Calculated properties

formula	system	functional	average AIM (Bader) charge of Ti [e]	average AIM (Bader) charge of Zr [e]	average AIM (Bader) charge of O [e]
antipolar o-ZrO2 (Pbca) with Ti substituted at 6.25% of the cation sites	Zr30Ti2O64 SQS supercell, one configuration, matched to the polar phase's (001) plane at +2% biaxial strain, own lowest-energy orientation	r²SCAN+rVV10	2.35	2.69	-1.33